Cd1 Se1 Te1 Zn1 (space group #156) | PBE | electron band mass: 0.08 m_0
Cu4O2SeS (space group P2), 1 + 1 superlattice | MS2 (remark: doubtful: it includes the strain energy of another functional's geometry) | E$_f$: -0.20 eV per atom
WMoS4 (space group P-6m2) | GFN1-xTB (tight binding) (remark: doubtful: it relaxed to a cell whose proportions differ from the given one's by over 8%) | reciprocal of the direction-averaged inverse hole effective mass: 0.726 m_0
CoRuO3 (space group R3c) | r2SCAN (remark: not the ground state; doubtful: it includes the strain energy of another functional's geometry) | E$_f$: -1.10 eV per atom